When SrTlCl3 [Cmcm] is calculated with rev-vdW-DF2, the E_f is -2.06 eV per atom.